HSE06 + spin-orbit coupling gives the strontium palladium silicide SrPdSi (space group No. 198) an undoped Seebeck coefficient at 300 K in the density-of-states scattering model of 3 uV/K, an undoped Seebeck coefficient at 600 K in the density-of-states scattering model of 6 uV/K and an undoped Seebeck coefficient at 900 K in the density-of-states scattering model of 11 uV/K.
HSE06 + spin-orbit coupling gives electrons in NaInCr2O8·2H2O (space group C2/m) a Seebeck coefficient at 900 K and a carrier concentration of 1e+18 cm⁻³ of -824 uV/K, a Seebeck coefficient at 900 K and a carrier concentration of 1e+19 cm⁻³ of -626 uV/K, a Seebeck coefficient at 900 K and a carrier concentration of 1e+20 cm⁻³ of -427 uV/K and a Seebeck coefficient at 900 K and a carrier concentration of 1e+21 cm⁻³ of -227 uV/K.
r2SCAN+U gives MnB2S4O16 (space group No. 14) (remark: without LO-TO splitting) a highest-frequency Γ mode without LO–TO splitting of 1397 cm^-1.
r²SCAN gives the lanthanum platinum silicide LaPtSi2 (space group No. 63) (remark: without LO-TO splitting) a highest-frequency Γ mode without LO–TO splitting of 366 cm^-1.